Task: estimate the r²SCAN + spin-orbit coupling result for CeO12Tl2U3 (space group R-3m, no. 166).
Answer: valence-band spin splitting Δ_v 0.00 meV, spin-splitting coefficient α_VB 0.00 eV Å, CB spin splitting 0.00 meV and spin-splitting coefficient α_CB 0.00 eV Å

Q: What does r²SCAN + spin-orbit coupling give for C16H14N4O5 (space group P-1, no. 2)?
A: The valence-band spin splitting Δ_v is 0.00 meV, the spin-splitting coefficient α_VB is 0.00 eV Å, the CB spin splitting is 0.00 meV and the spin-splitting coefficient α_CB is 0.00 eV Å.

Q: What does r²SCAN + spin-orbit coupling give for BaMgNbO6Y (space group P1, no. 1)?
A: The valence-band spin splitting Δ_v is 7 meV, the spin-splitting coefficient α_VB is 0.08 eV Å, the CB spin splitting is 6 meV and the spin-splitting coefficient α_CB is 0.07 eV Å.

Task: estimate the r²SCAN + spin-orbit coupling result for Br6Pb4Se (space group Imm2, no. 44).
Answer: valence-band spin splitting Δ_v 31 meV, CB spin splitting 27 meV and spin-splitting coefficient α_CB 0.40 eV Å

Task: estimate the r²SCAN + spin-orbit coupling result for Ag4BrClF2 (space group Pmmn, no. 59).
Answer: valence-band spin splitting Δ_v 0.00 meV, spin-splitting coefficient α_VB 0.00 eV Å, CB spin splitting 0.00 meV and spin-splitting coefficient α_CB 0.00 eV Å

Task: estimate the r²SCAN + spin-orbit coupling result for Cs2TiOF4 (space group Cmcm).
Answer: valence-band spin splitting Δ_v 0.00 meV, spin-splitting coefficient α_VB 0.00 eV Å, CB spin splitting 0.00 meV and spin-splitting coefficient α_CB 0.00 eV Å

Task: estimate the r²SCAN + spin-orbit coupling result for C21H25NO6 (space group P1).
Answer: valence-band spin splitting Δ_v 0.00 meV and CB spin splitting 0.00 meV

Q: What does r²SCAN + spin-orbit coupling give for Ag2BeCl4 (space group I-42m, no. 121)?
A: The valence-band spin splitting Δ_v is 18 meV, the spin-splitting coefficient α_VB is 0.28 eV Å and the CB spin splitting is 0.00 meV.

Q: What does r²SCAN + spin-orbit coupling give for AlO5SbSr (space group C2/c, no. 15)?
A: The valence-band spin splitting Δ_v is 0.00 meV, the spin-splitting coefficient α_VB is 0.00 eV Å, the CB spin splitting is 0.00 meV and the spin-splitting coefficient α_CB is 0.00 eV Å.

Q: What does r²SCAN + spin-orbit coupling give for C10H13Br2N (space group Fdd2, no. 43)?
A: The valence-band spin splitting Δ_v is 0.00 meV and the CB spin splitting is 3 meV.

Q: What does r²SCAN + spin-orbit coupling give for N2OZr2 (space group P1, no. 1)?
A: The valence-band spin splitting Δ_v is 11 meV and the CB spin splitting is 0.00 meV.

Task: estimate the r²SCAN + spin-orbit coupling result for AgSe3SnY (space group Cmcm, no. 63).
Answer: valence-band spin splitting Δ_v 0.00 meV, spin-splitting coefficient α_VB 0.00 eV Å, CB spin splitting 0.00 meV and spin-splitting coefficient α_CB 0.00 eV Å

Q: What does r²SCAN + spin-orbit coupling give for CsRbBeCl4 (space group P21/m)?
A: The valence-band spin splitting Δ_v is 0.00 meV, the spin-splitting coefficient α_VB is 0.00 eV Å, the CB spin splitting is 0.00 meV and the spin-splitting coefficient α_CB is 0.00 eV Å.

Q: What does r²SCAN + spin-orbit coupling give for CsHg2AlSe4 (space group I222)?
A: The valence-band spin splitting Δ_v is 28 meV, the spin-splitting coefficient α_VB is 0.25 eV Å, the CB spin splitting is 0.00 meV and the spin-splitting coefficient α_CB is 0.11 eV Å.

Q: What does r²SCAN + spin-orbit coupling give for AlNbO4 (aluminium niobate) (space group P2/c, no. 13)?
A: The valence-band spin splitting Δ_v is 0.00 meV, the spin-splitting coefficient α_VB is 0.00 eV Å, the CB spin splitting is 0.00 meV and the spin-splitting coefficient α_CB is 0.00 eV Å.

Q: What does r²SCAN + spin-orbit coupling give for FIK2 (space group P4/nmm, no. 129)?
A: The valence-band spin splitting Δ_v is 0.00 meV, the spin-splitting coefficient α_VB is 0.00 eV Å, the CB spin splitting is 0.00 meV and the spin-splitting coefficient α_CB is 0.00 eV Å.

Task: estimate the r²SCAN + spin-orbit coupling result for RbLaW2O8 (rubidium lanthanum tungstate) (space group C2/m, no. 12).
Answer: valence-band spin splitting Δ_v 0.00 meV, spin-splitting coefficient α_VB 0.00 eV Å, CB spin splitting 0.00 meV and spin-splitting coefficient α_CB 0.00 eV Å

Q: What does r²SCAN + spin-orbit coupling give for Bi3Cs3S8Sn (space group R-3m, no. 166)?
A: The valence-band spin splitting Δ_v is 0.00 meV, the spin-splitting coefficient α_VB is 0.00 eV Å, the CB spin splitting is 0.00 meV and the spin-splitting coefficient α_CB is 0.00 eV Å.

Q: What does r²SCAN + spin-orbit coupling give for ilmenite NaSbO3 (space group R-3)?
A: The valence-band spin splitting Δ_v is 0.00 meV, the spin-splitting coefficient α_VB is 0.00 eV Å, the CB spin splitting is 0.00 meV and the spin-splitting coefficient α_CB is 0.00 eV Å.

Task: estimate the r²SCAN + spin-orbit coupling result for C12H17ClN4O (space group P-1).
Answer: valence-band spin splitting Δ_v 0.00 meV, spin-splitting coefficient α_VB 0.00 eV Å, CB spin splitting 0.00 meV and spin-splitting coefficient α_CB 0.00 eV Å

Q: What does r²SCAN + spin-orbit coupling give for LuO7Rb3Si2 (space group P6_3/mmc, no. 194)?
A: The valence-band spin splitting Δ_v is 0.00 meV, the spin-splitting coefficient α_VB is 0.00 eV Å, the CB spin splitting is 0.00 meV and the spin-splitting coefficient α_CB is 0.00 eV Å.

Task: estimate the r²SCAN + spin-orbit coupling result for CaGeMg3N4 (space group Cm, no. 8).
Answer: valence-band spin splitting Δ_v 0.00 meV, CB spin splitting 0.00 meV and spin-splitting coefficient α_CB 0.05 eV Å

Task: estimate the r²SCAN + spin-orbit coupling result for Cs2SeCl6 (cesium hexachloroselenate) (space group Fm-3m, no. 225).
Answer: valence-band spin splitting Δ_v 0.00 meV, spin-splitting coefficient α_VB 0.00 eV Å, CB spin splitting 0.00 meV and spin-splitting coefficient α_CB 0.00 eV Å

Task: estimate the r²SCAN + spin-orbit coupling result for Na4O7P2 (space group P2_12_12_1, no. 19).
Answer: valence-band spin splitting Δ_v 0.00 meV and CB spin splitting 0.00 meV